Calculated properties

monoclinic Na3Sr2RuO6 [C2/m, no. 12] was studied in r2SCAN meta-GGA, where its Ru–O nearest-neighbor distance equals 1.99 Å, its Na–O nearest-neighbor distance equals 2.30 Å and its Sr–O nearest-neighbor distance equals 2.45 Å.

C9H4N2O4Pb [P21/c] was studied in r2SCAN+rVV10, where its N–H nearest-neighbor distance equals 1.04 Å, its C–H nearest-neighbor distance equals 1.08 Å, its C–O nearest-neighbor distance equals 1.25 Å, its C–N nearest-neighbor distance equals 1.32 Å, its C–C nearest-neighbor distance equals 1.39 Å and its Pb–N nearest-neighbor distance equals 2.44 Å.

tetragonal CaTbMo2O8 [I-4, no. 82] was studied in r2SCAN+U, where its Mo–O nearest-neighbor distance equals 1.78 Å, its Tb–O nearest-neighbor distance equals 2.32 Å and its Ca–O nearest-neighbor distance equals 2.43 Å.

Within r2SCAN meta-GGA, Li2TlPS4 [I-42m] is found to have a P–S nearest-neighbor distance of 2.05 Å, a Li–S nearest-neighbor distance of 2.55 Å and a Tl–S nearest-neighbor distance of 3.16 Å.